Calculated properties

compound; system; theory; Al effective coordination number; average bond length of Al [Å]; Ge effective coordination number; average bond length of Ge [Å]; Zn effective coordination number; average bond length of Zn [Å]
Zn/Ge co-doped rocksalt AlN with 25% Zn and 25% Ge on the cation sites; zero pressure, one Al24Zn12Ge12N48 SQS; r2SCAN+rVV10; 5.9; 2.042; 5.8; 2.013; 5.9; 2.153